DFT results

La5GeSi2 (I4/mcm) by r²SCAN => Si–Si nearest-neighbor distance 2.54 Å, La–Si nearest-neighbor distance 3.16 Å, La–Ge nearest-neighbor distance 3.30 Å
Sr2Rh4GeSb3 (P-4m2) by r²SCAN => Rh–Ge nearest-neighbor distance 2.57 Å, Rh–Sb nearest-neighbor distance 2.57 Å, Sr–Ge nearest-neighbor distance 3.42 Å
Mg-Zn-Al compound MgZn3Al (P21/m) by r²SCAN => Zn–Zn nearest-neighbor distance 2.51 Å, Zn–Al nearest-neighbor distance 2.61 Å, Mg–Zn nearest-neighbor distance 2.74 Å
C12H9Br2IN2Zn (P-1) by r²SCAN+rVV10 => H–C nearest-neighbor distance 1.08 Å, N–C nearest-neighbor distance 1.29 Å, C–C nearest-neighbor distance 1.38 Å, N–Zn nearest-neighbor distance 2.05 Å, C–I nearest-neighbor distance 2.10 Å, Zn–Br nearest-neighbor distance 2.34 Å